Calculated properties

[r2SCAN+rVV10 with HSE06 band edges] monoclinic HfZrO₄ (001) [ferroelectric hafnia (100)] grown on tetragonal ZnGa₂S₄ (100), lattice match 2: ΔE_v (HfZrO₄ relative to ZnGa₂S₄) = -1.86 eV, ΔE_c (HfZrO₄ relative to ZnGa₂S₄) = 0.284 eV
[r2SCAN+rVV10 with HSE06 band edges] cubic Ca₃SnO (100) grown on orthorhombic ZnSiN₂ (100): ΔE_v (Ca₃SnO relative to ZnSiN₂) = 3.70 eV, ΔE_c (Ca₃SnO relative to ZnSiN₂) = -0.940 eV
[r2SCAN+rVV10 with HSE06 band edges] cubic Mg₂Ge (110) grown on rhombohedral LiRhO₂ (10-14): ΔE_v (Mg₂Ge relative to LiRhO₂) = 1.12 eV, ΔE_c (Mg₂Ge relative to LiRhO₂) = -1.84 eV
[r2SCAN+rVV10 with HSE06 band edges] tetragonal Na₂HgO₂ (001) grown on cubic MgS (100): ΔE_v (Na₂HgO₂ relative to MgS) = 0.0361 eV, ΔE_c (Na₂HgO₂ relative to MgS) = -1.01 eV
[r2SCAN+rVV10 with HSE06 band edges] tetragonal SrHCl (001) grown on tetragonal PbClF (001), lattice match 2: ΔE_v (SrHCl relative to PbClF) = 1.23 eV, ΔE_c (SrHCl relative to PbClF) = 1.98 eV
[r2SCAN+rVV10 with HSE06 band edges] cubic BAs (111)A grown on hexagonal BN (0001), lattice match 2: ΔE_v (BAs relative to BN) = 2.43 eV, ΔE_c (BAs relative to BN) = -1.33 eV
[r2SCAN+rVV10 with HSE06 band edges] perovskite PrScO₃ (101) grown on orthorhombic AgCuS (010) (remark: 4f levels left out): ΔE_v (PrScO₃ relative to AgCuS) = -2.37 eV, ΔE_c (PrScO₃ relative to AgCuS) = 2.56 eV
[r2SCAN+rVV10 with HSE06 band edges] trigonal GaAsO₄ (0001) grown on rhombohedral Al₂O₃ (0001), lattice match 2: ΔE_v (GaAsO₄ relative to Al₂O₃) = -1.39 eV, ΔE_c (GaAsO₄ relative to Al₂O₃) = -4.28 eV
[r2SCAN+rVV10 with HSE06 band edges] orthorhombic YAlO₃ (001) grown on orthorhombic CaMnO₃ (001): ΔE_v (YAlO₃ relative to CaMnO₃) = -0.0877 eV, ΔE_c (YAlO₃ relative to CaMnO₃) = 5.36 eV
[r2SCAN+rVV10 with HSE06 band edges] proustite Ag₃AsS₃ (11-20) grown on tetragonal BaS₃ (101): ΔE_v (Ag₃AsS₃ relative to BaS₃) = 0.583 eV, ΔE_c (Ag₃AsS₃ relative to BaS₃) = -0.0918 eV
[r2SCAN+rVV10 with HSE06 band edges] cubic BaF₂ (111) grown on trigonal ZrSe₂ (0001): ΔE_v (BaF₂ relative to ZrSe₂) = -3.12 eV, ΔE_c (BaF₂ relative to ZrSe₂) = 4.87 eV
[r2SCAN+rVV10 with HSE06 band edges] rhombohedral Bi₂GeTe₄ (0001) grown on cubic Si (110), lattice match 2: ΔE_v (Bi₂GeTe₄ relative to Si) = 0.432 eV, ΔE_c (Bi₂GeTe₄ relative to Si) = -0.340 eV
[r2SCAN+rVV10 with HSE06 band edges] cubic KMgF₃ (100) grown on cubic BaO (100): ΔE_v (KMgF₃ relative to BaO) = -3.96 eV, ΔE_c (KMgF₃ relative to BaO) = 2.61 eV
[r2SCAN+rVV10 with HSE06 band edges] cubic Rb₂O (110) grown on cubic Si (110): ΔE_v (Rb₂O relative to Si) = -0.164 eV, ΔE_c (Rb₂O relative to Si) = 1.47 eV
[r2SCAN+rVV10 with HSE06 band edges] Immm Sr2PdO3(101) on C2/m Gd3BiO3(001) (remark: 4f levels left out): ΔE_v (Sr₂PdO₃ relative to Gd₃BiO₃) = -2.52 eV, ΔE_c (Sr₂PdO₃ relative to Gd₃BiO₃) = -1.11 eV
[r2SCAN+rVV10 with HSE06 band edges] half-Heusler ZrCoBi (110) grown on monoclinic HfS₃ (001): ΔE_v (ZrCoBi relative to HfS₃) = 0.873 eV, ΔE_c (ZrCoBi relative to HfS₃) = 0.231 eV
[r2SCAN+rVV10 with HSE06 band edges] rhombohedral SrZrN₂ (10-14) grown on SnSe (010) (Cmcm): ΔE_v (SrZrN₂ relative to SnSe) = 0.246 eV, ΔE_c (SrZrN₂ relative to SnSe) = 0.904 eV
[r2SCAN+rVV10 with HSE06 band edges] monoclinic HgCdO₂ (11-1) grown on rhombohedral LaCuO₂ (01-12): ΔE_v (HgCdO₂ relative to LaCuO₂) = -0.648 eV, ΔE_c (HgCdO₂ relative to LaCuO₂) = -2.61 eV
[r2SCAN+rVV10 with HSE06 band edges] matlockite-type PbBrF (001) grown on rock-salt MgO (100): ΔE_v (PbBrF relative to MgO) = -1.29 eV, ΔE_c (PbBrF relative to MgO) = -4.72 eV
[r2SCAN+rVV10 with HSE06 band edges] tetragonal AlInAs₂ (100) [zincblende (110)] grown on skutterudite IrAs₃ (110): ΔE_v (AlInAs₂ relative to IrAs₃) = -1.10 eV, ΔE_c (AlInAs₂ relative to IrAs₃) = -0.434 eV
[r2SCAN+rVV10 with HSE06 band edges] Fmmm Cs2P3(001) on P42/mnm SnO2(100): ΔE_v (Cs₂P₃ relative to SnO₂) = 3.27 eV, ΔE_c (Cs₂P₃ relative to SnO₂) = 1.81 eV
[r2SCAN+rVV10 with HSE06 band edges] trigonal Te (10-10) grown on orthorhombic Rh₂O₃ (010): ΔE_v (Te relative to Rh₂O₃) = 1.05 eV, ΔE_c (Te relative to Rh₂O₃) = -1.10 eV
[r2SCAN+rVV10 with HSE06 band edges] cubic AlP (100) grown on hexagonal MoSe₂ (0001), lattice match 2: ΔE_v (AlP relative to MoSe₂) = -0.384 eV, ΔE_c (AlP relative to MoSe₂) = 0.480 eV
[r2SCAN+rVV10 with HSE06 band edges] tetragonal SrHCl (001) grown on cubic BaSnO₃ (100), lattice match 2: ΔE_v (SrHCl relative to BaSnO₃) = -0.0948 eV, ΔE_c (SrHCl relative to BaSnO₃) = 2.36 eV